When Nb on Hf's site next to interstitial N in monoclinic HfO2 (space group P21/c) (charge -1, spin 1/2, about C1 symmetry, nucleus: O with 1 N at 1.43 Å, 1 Nb at 2.00 Å and 3 Hf at 2.44 to 2.86 Å, part of the defect, 2.0 Å from the atom with the most spin) is calculated with r2SCAN on HSE06 geometries (remark: this charge is never the stable one), the electric quadrupole interaction constant eQV_zz/h of O-17 is -11.6 MHz and the N↑ − N↓ in the atom's Voronoi cell is -0.007 electrons.

We ran HSE06 on an Al–F defect pair (Al_Si–F_O) in hafnon (HfSiO4) (charge -1, spin 1/2, about Cs symmetry, nucleus: O with 1 Si at 1.60 Å and 2 Hf at 2.14 to 2.18 Å, 2.14 Å from the atom with the most spin) (remark: this charge is never the stable one; the sign means little, as η is near 1) and found that its electric quadrupole interaction constant eQV_zz/h of O-17 is 2.85 MHz and its asymmetry parameter η is 0.99.

We ran r2SCAN on HSE06 geometries on Bi substituting for Si in quartz (SiO2) (space group P3221) (charge 0, spin 1/2, about C1 symmetry, nucleus: O with 1 Si at 1.61 Å and 1 Bi at 2.02 Å, 3.38 Å from the atom with the most spin) and found that its electric quadrupole interaction constant eQV_zz/h of O-17 is -5.66 MHz and its N↑ − N↓ in the atom's Voronoi cell is 0.101 electrons.

When an O–O defect pair (O_i–O_i) in bixbyite Y2O3 (charge +1, spin 1/2, about C1 symmetry, nucleus: O with 1 O at 1.46 Å and 3 Y at 2.22 to 2.37 Å, part of the defect, 3.72 Å from the atom with the most spin) is calculated with r2SCAN on HSE06 geometries, the electric quadrupole interaction constant eQV_zz/h of O-17 is -18.8 MHz and the N↑ − N↓ in the atom's Voronoi cell is 0.002 electrons.

When an Al–Cl defect pair (Al_Zr–Cl_O) in m-ZrO2 (charge -1, spin 1/2, on the O site with 3 Zr at a mean 2.09 Å, about C1 symmetry, nucleus: O with 4 Zr at 2.12 to 2.30 Å, 2.12 Å from the atom with the most spin) is calculated with r2SCAN on HSE06 geometries, the electric quadrupole interaction constant eQV_zz/h of O-17 is 0.29 MHz and the N↑ − N↓ in the atom's Voronoi cell is 0.068 electrons.

We ran PBEsol on HSE06 geometries on Bi substituting for Al in corundum (Al2O3) (charge +1, spin 1/2, about C3 symmetry, nucleus: O with 3 Al at 1.84 to 1.98 Å and 1 Bi at 2.08 Å, 2.08 Å from the atom with the most spin, mean of 3 alike) (remark: the sign means little, as η is near 1) and found that its electric quadrupole interaction constant eQV_zz/h of O-17 is 2.51 MHz.

We ran HSE06 on Rh substituting for Ti in rutile TiO2 (space group P42/mnm) (charge +2, spin 3/2, about C2 symmetry, nucleus: O with 3 Ti at 1.93 to 1.99 Å, 4.5 Å from the atom with the most spin, mean of 4 alike) (remark: the ground state is unsure; the sign means little, as η is near 1) and found that its electric quadrupole interaction constant eQV_zz/h of O-17 is 1.52 MHz and its asymmetry parameter η is 0.90.

We ran r2SCAN on HSE06 geometries on Sc on Hf's site next to a vacancy of O in HfZrO4 (space group Pc) (polar orthorhombic phase, Hf and Zr in alternate (001) planes, charge +2, spin 1/2, on the O site with 2 Hf and 1 Zr at a mean 2.11 Å, about C1 symmetry, nucleus: O with 2 Zr at 2.17 to 2.27 Å and 1 Sc at 2.24 Å, with the most spin) and found that its electric quadrupole interaction constant eQV_zz/h of O-17 is -11.8 MHz and its N↑ − N↓ in the atom's Voronoi cell is 0.716 electrons.

We ran DD-PBE0 on HSE06 geometries on Ru substituting for Ti in tetragonal SrTiO3 (space group I4/mcm) (charge +2, spin 1, about C1 symmetry, nucleus: O with 1 Ru at 1.87 Å, 1 Ti at 2.12 Å and 3 Sr at 2.71 to 2.81 Å, 1.87 Å from the atom with the most spin) (remark: some of the distortion may be the host's own; the sign means little, as η is near 1) and found that its electric quadrupole interaction constant eQV_zz/h of O-17 is 2.97 MHz.

When a Sc–Ti defect pair (Sc_Mg–Ti_Mg) in Mg1 O1 (charge +1, spin 1, about C2v symmetry, nucleus: O with 5 Mg at 2.08 to 2.12 Å and 1 Ti at 2.16 Å, 2.16 Å from the atom with the most spin, mean of 2 alike) is calculated with r2SCAN on HSE06 geometries (remark: the sign means little, as η is near 1), the electric quadrupole interaction constant eQV_zz/h of O-17 is 0.36 MHz.

We ran DD-PBE0 on HSE06 geometries on W on In's site next to a vacancy of Ga in InGaZnO4 (space group P2/m) (Ga and Zn ordered in rows, charge -1, spin 1/2, on the In site with 6 O at a mean 2.19 Å, about C1 symmetry, nucleus: O with 1 W at 2.00 Å, 1 Ga at 2.09 Å and 2 In at 2.27 to 2.31 Å, 2.0 Å from the atom with the most spin) (remark: sensitive to the k-mesh; the sign means little, as η is near 1) and found that its electric quadrupole interaction constant eQV_zz/h of O-17 is 1.39 MHz.

When Hf on Ge's site next to a vacancy of O in alpha-quartz GeO2 (space group P3121) (charge +1, spin 1/2, about C1 symmetry, nucleus: O with 2 Ge at 1.74 to 1.75 Å, 3.36 Å from the atom with the most spin) is calculated with r2SCAN on HSE06 geometries (remark: this charge is never the stable one), the electric quadrupole interaction constant eQV_zz/h of O-17 is -7.22 MHz and the N↑ − N↓ in the atom's Voronoi cell is 0.012 electrons.

When a Sn–Zn defect pair (Sn_Ga–Zn_Ga) in beta-Ga2O3 (space group C2/m) (charge +1, spin 1/2, on the Ga site with 4 O at a mean 1.84 Å and the Ga site with 6 O at a mean 2.00 Å, about Cs symmetry, nucleus: O with 3 Ga at 1.84 to 1.92 Å, 2.78 Å from the atom with the most spin, mean of 2 alike) is calculated with r2SCAN on HSE06 geometries, the electric quadrupole interaction constant eQV_zz/h of O-17 is 6.60 MHz and the N↑ − N↓ in the atom's Voronoi cell is 0.023 electrons.